DFT results

Formula & Theory & Remark & E$_{TS}$ − E$_{IS}$, with the adsorbed reactant as initial state [eV] \\
\hline
SiH$_2$Cl* → SiH$_2$* + Cl* on the Si-terminated tetragonal WSi$_2$(112) surface & rev-vdW-DF2 & this method missed its lab check & 0.52 \\